First-principles data

Task: estimate the DFT (r2SCAN) result for orthorhombic TiTaAl [Pnma].
Answer: Im ε_inter at ħω = 0.5 eV 50, Im ε_inter at ħω = 0.75 eV 48, Im ε_inter at ħω = 1 eV 41, Im ε_inter at ħω = 1.25 eV 35, Im ε_inter at ħω = 1.5 eV 28 and Im ε_inter at ħω = 2 eV 25

Task: estimate the DFT (r2SCAN) result for monoclinic CuScF5 [C2/c].
Answer: elastic constant C44 39.5 GPa, elastic constant C55 71.0 GPa, elastic constant C66 24.2 GPa, elastic constant C15 71.4 GPa, elastic constant C25 -23.8 GPa and elastic constant C35 -12.6 GPa

Q: What does DFT (r2SCAN) give for 189Os Mössbauer spectroscopy of hexagonal Sc6OsTe2 [P-62m]?
A: The Os isomer shift relative to a ¹⁸⁹Ir source is -2.26 mm/s.

Q: What does DFT (r2SCAN) give for tetragonal Sc2IrGa8 [P4/mmm]?
A: The elastic constant C11 is 172 GPa, the elastic constant C12 is 42.3 GPa, the elastic constant C13 is 67.1 GPa, the elastic constant C33 is 172 GPa, the elastic constant C44 is 41.3 GPa and the elastic constant C66 is 27.4 GPa.